First-principles data

Calculations on YScO3 (yttrium scandate) (space group R-3, No. 148) with PBE yield a ΔEf of -3.50 eV atom⁻¹.